| Crystal | Symmetry | Case | measured | Functional | Remark | Electron affinity [eV] |
|---|---|---|---|---|---|---|
| zircon-type VYO4 | - | (110) surface plane, 7.5 Å film | - | HSE06 | - | 4.30 |
| WSeTe | - | V_Te^0 in a sheet, 36-atom cell | - | PBEsol | doubtful | 4.21 |
| indium gallium aluminum antimonide (InGaAl2Sb4) | Cm | (010) surface plane, 4.4 Å film | - | r²SCAN | - | 3.71 |
| BiPO4 | Cmcm | (001) surface plane, 3.6 Å film | - | PBEsol | - | 4.00 |
| indium scandium aluminum oxide (InScAl2O6) | P21/c | (001) surface plane, 10.3 Å film | - | PBE | - | 5.13 |
| 4H-SnS2 | - | two-dimensional crystal, 4 layers | SnS2 (P-3m1): electron affinity = 4.2 eV | LDA | doubtful | 5.66 |
| tetragonal GeO2 | - | (101) surface plane, 4.8 Å film | - | LDA | - | 5.16 |
| Sc2Sb2S3Te3 | - | two-dimensional crystal | - | PBEsol | doubtful | 4.85 |